DFT results

An O atom (bonded to 1 In and 2 Ga; 2.91 Å from the defect) at an O vacancy holding one H (charge +1; as H on metal; the missing O was bonded to 1 In, 2 Ga and 1 Zn; nearest metals Ga at 1.8 Å, In at 2.3 Å, Ga at 2.8 Å, Zn at 2.9 Å and Zn at 3.2 Å) in non-crystalline In–Ga–Zn oxide with [In]:[Ga]:[Zn] = 1:4:1 was studied in HSE06 on r²SCAN geometries (remark: such values missed their lab check; a learned potential made the glass), where its ¹⁷O quadrupolar coupling constant C_Q equals 6.11 MHz.
An O atom (bonded to 1 In and 2 Ga; 3.34 Å from the defect) at an O vacancy (charge +2; the missing O was bonded to 1 In and 3 Ga; nearest metals In at 2.0 Å, Ga at 2.3 Å, Ga at 2.3 Å, Ga at 2.6 Å and Ga at 3.4 Å) in non-crystalline In–Ga–Zn oxide with [In]:[Ga]:[Zn] = 1:2:1 was studied in LAK on r²SCAN geometries (remark: such values missed their lab check; a learned potential made the glass; includes a lasting rearrangement of the glass), where its ¹⁷O quadrupolar coupling constant C_Q equals 6.24 MHz.
An O atom (bonded to 1 In and 2 Zn; 2.75 Å from the defect) at interstitial H (charge +1; as a hydroxyl; nearest metals Zn at 2.3 Å, Zn at 2.3 Å, Zn at 2.6 Å, In at 2.6 Å and In at 2.8 Å) in amorphous InZnO_x (In/Zn = 1/1) was studied in DFT (r2SCAN) (remark: such values missed their lab check; a learned potential made the glass), where its ¹⁷O quadrupolar coupling constant C_Q equals -2.78 MHz and its ηQ equals 0.58.
An O atom (bonded to 3 Ga; 2.73 Å from the defect) at an O vacancy with one H 4.1 Å away (charge +1; as H on metal; the missing O was bonded to 3 Ga; the metals nearest to the vacant site are Ga at 2.2 Å, Ga at 2.6 Å, Ga at 2.9 Å, Ga at 3.1 Å and Ga at 3.1 Å) in amorphous InGaO_x (In/Ga = 1/5) was studied in HSE06 on r²SCAN geometries (remark: such values missed their lab check; a learned potential made the glass), where its ¹⁷O quadrupolar coupling constant C_Q equals 7.00 MHz.
Within HSE06 on r²SCAN geometries, an O atom (bonded to 3 Ga; 2.25 Å from the defect) at an O vacancy (charge 0; the missing O was bonded to 3 Ga; nearest metals Ga at 1.6 Å, Ga at 1.7 Å, Ga at 2.3 Å, Ga at 3.2 Å and Ga at 3.3 Å) in amorphous GaZnO_x (Ga/Zn = 5/1) (remark: such values missed their lab check; a learned potential made the glass; includes a lasting rearrangement of the glass; the sign means little, as η is near 1) is found to have a ¹⁷O quadrupolar coupling constant C_Q of 5.55 MHz.
Within DFT (r2SCAN), an O atom (bonded to 2 In and 2 Zn; 3.30 Å from the defect) at interstitial H (charge -1; as a hydroxyl; nearest metals In at 2.6 Å, Zn at 2.6 Å, In at 2.7 Å, Ga at 2.8 Å and Ga at 3.0 Å) in non-crystalline In–Ga–Zn oxide with [In]:[Ga]:[Zn] = 3:2:1 (remark: such values missed their lab check; a learned potential made the glass; it may ionize in a larger cell; metals trap two of the electrons, and in HSE06 such forms are almost never as stable as charge +1) is found to have a ¹⁷O quadrupolar coupling constant C_Q of 3.06 MHz and a ηQ of 0.42.
An O atom (bonded to 1 In and 2 Ga; 2.32 Å from the defect) at interstitial H (charge -1; as H on metal; nearest metals Ga at 1.6 Å, In at 2.1 Å, Ga at 2.8 Å, Ga at 2.8 Å and Ga at 2.8 Å) in amorphous InGaO_x (In/Ga = 1/2) was studied in DFT (r2SCAN) (remark: such values missed their lab check; a learned potential made the glass; usually not the lowest form at this charge), where its ¹⁷O quadrupolar coupling constant C_Q equals 4.85 MHz and its ηQ equals 0.48.
An O atom (bonded to 4 In; 3.46 Å from the defect) at an O vacancy holding one H (charge +1; as H on metal; the missing O was bonded to 3 In; nearest metals In at 2.1 Å, In at 2.2 Å, In at 2.3 Å, In at 3.1 Å and In at 3.2 Å) in amorphous In2O3 was studied in LAK on r²SCAN geometries (remark: such values missed their lab check; a learned potential made the glass), where its ¹⁷O quadrupolar coupling constant C_Q equals -2.53 MHz.
Within HSE06 on r²SCAN geometries, an O atom (bonded to 4 Zn; 3.97 Å from the defect) at interstitial H (charge -1; as H on metal; nearest metals Zn at 1.7 Å, Zn at 1.8 Å, Ga at 3.0 Å, Ga at 3.1 Å and Ga at 3.1 Å) in amorphous Ga-Zn oxide (Ga:Zn = 1:1) (remark: such values missed their lab check; a learned potential made the glass; usually not the lowest form at this charge) is found to have a ¹⁷O quadrupolar coupling constant C_Q of -2.39 MHz.
An O atom (bonded to 1 In, 1 Ga and 1 Zn; 3.42 Å from the defect) at interstitial H (charge -1; as a hydroxyl; nearest metals Zn at 2.4 Å, Zn at 2.4 Å, Zn at 2.4 Å, Ga at 2.6 Å and In at 2.7 Å) in non-crystalline In–Ga–Zn oxide with [In]:[Ga]:[Zn] = 5:1:6 was studied in HSE06 on r²SCAN geometries (remark: such values missed their lab check; a learned potential made the glass; it may ionize in a larger cell; metals trap two of the electrons, and in HSE06 such forms are almost never as stable as charge +1; includes a lasting rearrangement of the glass), where its ¹⁷O quadrupolar coupling constant C_Q equals 3.96 MHz.
Within HSE06 on r²SCAN geometries, an O atom (bonded to 2 In and 2 Zn; to 1 In and 2 Zn without the defect; 2.72 Å from the defect) at interstitial H (charge -1; as H on metal; nearest metals Zn at 1.7 Å, Zn at 1.7 Å, In at 3.2 Å, In at 3.2 Å and Zn at 3.5 Å) in non-crystalline In–Ga–Zn oxide with [In]:[Ga]:[Zn] = 2:1:2 (remark: such values missed their lab check; a learned potential made the glass; usually not the lowest form at this charge) is found to have a ¹⁷O quadrupolar coupling constant C_Q of -2.12 MHz.
Within r²SCAN with semicore states, an O atom (bonded to 2 In and 1 Ga at 1.86 to 2.10 Å) in non-crystalline In–Ga–Zn oxide with [In]:[Ga]:[Zn] = 10:1:1 (defect-free, melt-quenched sample 7) (remark: such values missed their lab check; a learned potential made the glass) is found to have a ¹⁷O quadrupolar coupling constant C_Q of 5.41 MHz.
An O atom (bonded to 2 Ga and 1 Zn; 3.64 Å from the defect) at an O vacancy holding one H (charge +1; as H on metal; the missing O was bonded to 1 In, 1 Ga and 1 Zn; nearest metals Zn at 1.8 Å, In at 2.0 Å, Ga at 2.5 Å, Ga at 3.3 Å and In at 3.7 Å) in amorphous InGaZnO4 (cooled at 3 K/ps) was studied in DFT (r2SCAN) (remark: such values missed their lab check; a learned potential made the glass), where its ¹⁷O quadrupolar coupling constant C_Q equals 5.09 MHz and its ηQ equals 0.64.
Within HSE06 on r²SCAN geometries, an O atom (bonded to 4 Zn; 3.46 Å from the defect) at an O vacancy holding two H (charge +2; as one H on metal and a hydroxyl; the missing O was bonded to 4 Zn; nearest metals Zn at 1.7 Å, Zn at 2.0 Å, Zn at 2.2 Å, Zn at 2.6 Å and In at 3.1 Å) in amorphous InZnO_x (In/Zn = 1/5) (remark: such values missed their lab check; a learned potential made the glass; includes a lasting rearrangement of the glass) is found to have a ¹⁷O quadrupolar coupling constant C_Q of -1.21 MHz.
Within LAK on r²SCAN geometries, an O atom (bonded to 2 In and 2 Zn; 3.80 Å from the defect) at an O vacancy holding one H (charge -1; as H on metal; the missing O was bonded to 3 In and 1 Zn; nearest metals In at 2.0 Å, Zn at 2.4 Å, In at 2.4 Å, In at 2.5 Å and Zn at 2.9 Å) in non-crystalline In–Ga–Zn oxide with [In]:[Ga]:[Zn] = 2:1:3 (remark: such values missed their lab check; a learned potential made the glass; metals trap two of the electrons, and in HSE06 such forms are almost never as stable as charge +1; includes a lasting rearrangement of the glass) is found to have a ¹⁷O quadrupolar coupling constant C_Q of 3.52 MHz.
Within LAK on r²SCAN geometries, an O atom (bonded to 2 In and 1 Ga; 2.26 Å from the defect) at an O vacancy holding two H (charge +2; as one H on metal and a hydroxyl; the missing O was bonded to 1 In, 2 Ga and 1 Zn; nearest metals Ga at 1.7 Å, Zn at 2.0 Å, In at 2.2 Å, Ga at 2.9 Å and In at 3.8 Å) in non-crystalline In–Ga–Zn oxide with [In]:[Ga]:[Zn] = 2:1:1 (remark: such values missed their lab check; a learned potential made the glass; the sign means little, as η is near 1) is found to have a ¹⁷O quadrupolar coupling constant C_Q of -3.78 MHz.
Within HSE06 on r²SCAN geometries, an O atom (bonded to 2 In and 2 Zn; 3.50 Å from the defect) at an O vacancy (charge +2; the missing O was bonded to 1 In and 3 Zn; nearest metals Zn at 1.9 Å, Zn at 2.3 Å, In at 2.3 Å, Zn at 2.6 Å and Zn at 2.9 Å) in amorphous In-Zn oxide (In:Zn = 1:2) (remark: such values missed their lab check; a learned potential made the glass) is found to have a ¹⁷O quadrupolar coupling constant C_Q of -1.63 MHz.
Within DFT (r2SCAN), an O atom (bonded to 2 Ga and 2 Zn; 3.70 Å from the defect) at interstitial H (charge +1; as a hydroxyl; nearest metals Ga at 2.3 Å, Zn at 2.4 Å, Ga at 2.5 Å, Ga at 2.5 Å and Zn at 2.6 Å) in amorphous GaZnO_x (Ga/Zn = 2/1) (remark: such values missed their lab check; a learned potential made the glass) is found to have a ¹⁷O quadrupolar coupling constant C_Q of 3.58 MHz and a ηQ of 0.15.
Within DFT (r2SCAN), an O atom (bonded to 2 In and 1 Zn; 3.38 Å from the defect) at interstitial H (charge -1; as a hydroxyl; nearest metals Ga at 2.6 Å, In at 2.7 Å, In at 2.7 Å, Zn at 2.8 Å and Zn at 2.8 Å) in non-crystalline In–Ga–Zn oxide with [In]:[Ga]:[Zn] = 3:1:2 (remark: such values missed their lab check; a learned potential made the glass; metals trap two of the electrons, and in HSE06 such forms are almost never as stable as charge +1; includes a lasting rearrangement of the glass) is found to have a ¹⁷O quadrupolar coupling constant C_Q of 4.85 MHz and a ηQ of 0.52.
An O atom (bonded to 3 In and 1 Zn at 1.98 to 2.33 Å) in amorphous InZnO_x (In/Zn = 2/1) (defect-free, melt-quenched sample 5) was studied in r²SCAN with semicore states (remark: such values missed their lab check; a learned potential made the glass; the sign means little, as η is near 1), where its ¹⁷O quadrupolar coupling constant C_Q equals -3.01 MHz.
Within LAK on r²SCAN geometries, an O atom (bonded to 1 In and 2 Ga; 3.56 Å from the defect) at an O vacancy (charge 0; the missing O was bonded to 1 In and 2 Ga; nearest metals Ga at 1.5 Å, In at 1.6 Å, Ga at 2.6 Å, Ga at 3.3 Å and In at 3.4 Å) in amorphous InGaO_x (In/Ga = 1/1) (remark: such values missed their lab check; a learned potential made the glass) is found to have a ¹⁷O quadrupolar coupling constant C_Q of 4.90 MHz.
An O atom (bonded to 2 In and 1 Ga at 1.77 to 2.11 Å) in amorphous InGaO_x (In/Ga = 2/1) (defect-free, melt-quenched sample 4) was studied in LAK on r²SCAN geometries (remark: such values missed their lab check; a learned potential made the glass; the sign means little, as η is near 1), where its ¹⁷O quadrupolar coupling constant C_Q equals 4.66 MHz.
An O atom (bonded to 2 Ga and 1 Zn; 3.05 Å from the defect) at an O vacancy holding one H (charge +1; as H on metal; the missing O was bonded to 1 Ga and 3 Zn; nearest metals Ga at 1.8 Å, Zn at 2.0 Å, Zn at 2.5 Å, Zn at 2.7 Å and Ga at 3.2 Å) in amorphous GaZnO_x (Ga/Zn = 1/5) was studied in HSE06 on r²SCAN geometries (remark: such values missed their lab check; a learned potential made the glass), where its ¹⁷O quadrupolar coupling constant C_Q equals 4.85 MHz.
Within LAK on r²SCAN geometries, an O atom (bonded to 1 In, 1 Ga and 2 Zn; to 1 Ga and 2 Zn without the defect; 2.74 Å from the defect) at an O vacancy holding one H (charge -1; as H on metal; the missing O was bonded to 2 In and 2 Zn; nearest metals In at 1.6 Å, In at 2.0 Å, Zn at 2.1 Å, Zn at 3.2 Å and Zn at 3.5 Å) in amorphous In-Ga-Zn oxide (In:Ga:Zn = 5:1:3) (remark: such values missed their lab check; a learned potential made the glass; metals trap two of the electrons, and in HSE06 such forms are almost never as stable as charge +1) is found to have a ¹⁷O quadrupolar coupling constant C_Q of 3.36 MHz.
Within DFT (r2SCAN), an O atom (bonded to 4 Ga; to 3 Ga without the defect; 2.60 Å from the defect) at an O vacancy holding two H (charge +2; as one H on metal and a hydroxyl; the missing O was bonded to 3 Ga; nearest metals Ga at 1.8 Å, Ga at 1.8 Å, Ga at 2.3 Å, Ga at 2.9 Å and Ga at 3.3 Å) in amorphous Ga2O3 (remark: such values missed their lab check; a learned potential made the glass) is found to have a ¹⁷O quadrupolar coupling constant C_Q of -3.74 MHz and a ηQ of 0.39.
An O atom (of a hydroxyl; neighbours Zn at 2.09 Å (which has 4 O), In at 2.19 Å (5 O), In at 2.28 Å (5 O); H at 1.016 Å; 1.02 Å from the defect) at interstitial H (charge -1; as a hydroxyl; nearest metals Zn at 2.5 Å, In at 2.7 Å, In at 2.9 Å, In at 2.9 Å and In at 3.1 Å) in amorphous In-Zn oxide (In:Zn = 5:1) was studied in LAK on r²SCAN geometries (remark: such values missed their lab check; a learned potential made the glass; it may ionize in a larger cell; metals trap two of the electrons, and in HSE06 such forms are almost never as stable as charge +1; includes a lasting rearrangement of the glass), where its ¹⁷O quadrupolar coupling constant C_Q equals -4.26 MHz and its ηQ equals 0.37.
Within LAK on r²SCAN geometries, an O atom (bonded to 4 In; to 3 In without the defect; 2.93 Å from the defect) at an O vacancy (charge +2; the missing O was bonded to 2 In and 2 Zn; nearest metals In at 2.0 Å, In at 2.2 Å, Zn at 2.6 Å, Zn at 2.9 Å and Zn at 3.1 Å) in non-crystalline In–Ga–Zn oxide with [In]:[Ga]:[Zn] = 3:1:1 (remark: such values missed their lab check; a learned potential made the glass; includes a lasting rearrangement of the glass) is found to have a ¹⁷O quadrupolar coupling constant C_Q of 3.55 MHz.
An O atom (bonded to 2 In and 1 Ga at 1.82 to 2.14 Å) in amorphous InGaO_x (In/Ga = 3/1) (defect-free, melt-quenched sample 8) was studied in r²SCAN with semicore states (remark: such values missed their lab check; a learned potential made the glass), where its ¹⁷O quadrupolar coupling constant C_Q equals 5.68 MHz.
An O atom (bonded to 1 In, 1 Ga and 2 Zn; 3.85 Å from the defect) at interstitial H (charge -1; as a hydroxyl; nearest metals Ga at 2.3 Å, Zn at 2.5 Å, Zn at 3.0 Å, In at 3.2 Å and Zn at 3.4 Å) in non-crystalline In–Ga–Zn oxide with [In]:[Ga]:[Zn] = 1:3:2 was studied in LAK on r²SCAN geometries (remark: such values missed their lab check; a learned potential made the glass; metals trap two of the electrons, and in HSE06 such forms are almost never as stable as charge +1), where its ¹⁷O quadrupolar coupling constant C_Q equals 3.62 MHz.
An O atom (bonded to 3 In and 1 Ga; to 2 In, 1 Ga and 1 Zn without the defect; 3.10 Å from the defect) at an O vacancy with one H 4.2 Å away (charge -1; as H on metal; the missing O was bonded to 1 In and 3 Zn; the metals nearest to the vacant site are Ga at 1.5 Å, In at 1.8 Å, Zn at 2.5 Å, Zn at 2.6 Å and Zn at 3.3 Å) in non-crystalline In–Ga–Zn oxide with [In]:[Ga]:[Zn] = 1:1:4 was studied in LAK on r²SCAN geometries (remark: such values missed their lab check; a learned potential made the glass; metals trap two of the electrons, and in HSE06 such forms are almost never as stable as charge +1), where its ¹⁷O quadrupolar coupling constant C_Q equals -3.67 MHz.
An O atom (bonded to 2 In and 1 Ga; 3.83 Å from the defect) at an O vacancy (charge +2; the missing O was bonded to 2 In and 1 Zn; nearest metals Zn at 1.9 Å, In at 1.9 Å, In at 2.3 Å, In at 3.1 Å and In at 3.2 Å) in non-crystalline In–Ga–Zn oxide with [In]:[Ga]:[Zn] = 4:1:1 was studied in LAK on r²SCAN geometries (remark: such values missed their lab check; a learned potential made the glass), where its ¹⁷O quadrupolar coupling constant C_Q equals 4.91 MHz.
Within DFT (r2SCAN), an O atom (bonded to 1 In, 1 Ga and 2 Zn; 3.14 Å from the defect) at an O vacancy (charge 0; the missing O was bonded to 3 In and 1 Zn; nearest metals In at 2.0 Å, Zn at 2.4 Å, In at 2.5 Å, In at 2.5 Å and In at 3.0 Å) in non-crystalline In–Ga–Zn oxide with [In]:[Ga]:[Zn] = 1:3:6 (remark: such values missed their lab check; a learned potential made the glass; it may ionize in a larger cell) is found to have a ¹⁷O quadrupolar coupling constant C_Q of 2.05 MHz and a ηQ of 0.07.